We ran DFT (r2SCAN) on CeAu2Al2 (P4/nmm) and found that its 1D u_rms(Ce) at 298 K is 0.086 angstrom, its 1D u_rms(Au) at 298 K is 0.095 angstrom and its 1D u_rms(Al) at 298 K is 0.095 angstrom.